Computed values

1. CuTaO3 in Cmcm: r²SCAN+rVV10 (remark: doubtful: it relaxed to a cell whose proportions differ from the given one's by over 8%) lowest optical phonon at the zone centre (negative if imaginary) 52.02 cm⁻¹
2. CdCl2, sheet: PET-OMat-S (machine-learned potential) lowest optical phonon at the zone centre (negative if imaginary) 115.9 cm⁻¹
3. TaRuC2 in P4/mmm, no. 123: PET-OMat-S (machine-learned potential) lowest optical phonon at the zone centre (negative if imaginary) -182.7 cm⁻¹
4. HgZnS2 in P3m1: PW91 lowest optical phonon at the zone centre (negative if imaginary) 35.06 cm⁻¹
5. InAlS3 in C2/m: MACE-MPA-0 (machine-learned potential) lowest optical phonon at the zone centre (negative if imaginary) -52.38 cm⁻¹
6. ordered In0.5Ga0.5Se in I222, no. 23: PET-MAD-S 1.6 (machine-learned potential) lowest optical phonon at the zone centre (negative if imaginary) -48.70 cm⁻¹
7. MgO in P63mc, no. 186: GGA-PBE lowest optical phonon at the zone centre (negative if imaginary) 114.9 cm⁻¹
8. Cu3S2Se in P-6m2, no. 187: SevenNet-l3i5 (machine-learned potential) lowest optical phonon at the zone centre (negative if imaginary) -33.04 cm⁻¹
9. In6P3AsSb2 in Pm: SevenNet-0 (machine-learned potential) lowest optical phonon at the zone centre (negative if imaginary) 33.30 cm⁻¹
10. ordered Hf0.5Zr0.5C in P4/mmm, no. 123, uniaxially strained by -2.4% along [001]: PET-MAD-S 1.6 (machine-learned potential) lowest optical phonon at the zone centre (negative if imaginary) 169.9 cm⁻¹
11. HfNb2TiO8 in Pmm2, no. 25: SevenNet-l3i5 (machine-learned potential) lowest optical phonon at the zone centre (negative if imaginary) -67.25 cm⁻¹
12. ordered Ge0.125Si0.875 in Pm, no. 6, uniaxially strained by +2.4% along [001]: GGA-PBEsol lowest optical phonon at the zone centre (negative if imaginary) 76.65 cm⁻¹
13. TiCoAl2 in Fm-3m, no. 225: GGA-PBE lowest optical phonon at the zone centre (negative if imaginary) 138.0 cm⁻¹
14. WMoS2Se2 in P3m1, no. 156: GFN1-xTB (tight binding) lowest optical phonon at the zone centre (negative if imaginary) 21.65 cm⁻¹
15. SnZnO2 in P21/m: PBEsol+D3(BJ) lowest optical phonon at the zone centre (negative if imaginary) 64.29 cm⁻¹
16. tetragonal GeO2, uniaxially strained by +0.8% along [100]: SevenNet-l3i5 (machine-learned potential) lowest optical phonon at the zone centre (negative if imaginary) 156.9 cm⁻¹
17. KSnP in P63mc, no. 186: PET-OMAD-S+D3(BJ) (machine-learned potential) lowest optical phonon at the zone centre (negative if imaginary) 46.39 cm⁻¹
18. ordered Si0.5Ge0.5 in Imm2, no. 44, -1% (001) biaxial strain: Tersoff (force field) lowest optical phonon at the zone centre (negative if imaginary) 113.7 cm⁻¹
19. Sr2NI in R-3m, no. 166, lattice fixed to that of Ba2NI: GGA-PBEsol lowest optical phonon at the zone centre (negative if imaginary) 35.86 cm⁻¹
20. SrBPF10 in P-62m, no. 189: PET-MAD-S 1.6 (machine-learned potential) lowest optical phonon at the zone centre (negative if imaginary) -49.23 cm⁻¹
21. Ag5Al3Sb4 in Pmm2, no. 25: PET-MAD-S 1.6 (machine-learned potential) lowest optical phonon at the zone centre (negative if imaginary) -50.67 cm⁻¹
22. alpha-K2CO3 in P63/mmc, no. 194, uniaxially strained by +1.5% along [0001]: GGA-PBE lowest optical phonon at the zone centre (negative if imaginary) 42.34 cm⁻¹, mean electronic relative permittivity 2.248, long-wavelength refractive index (mean over directions) 1.499, birefringence (extraordinary less ordinary index) -0.139; vs experiment: unstrained K2CO3 (monoclinic): refractive index 1.531 (at 589 nm, single value listed)
23. orthorhombic SiS2: PBE+D3(BJ) lowest optical phonon at the zone centre (negative if imaginary) 84.94 cm⁻¹, mean electronic relative permittivity 4.287, long-wavelength refractive index (mean over directions) 2.070
24. Ti3Mo3Co7 in R3m, no. 160: MACE-MPA-0 (machine-learned potential) lowest optical phonon at the zone centre (negative if imaginary) 89.45 cm⁻¹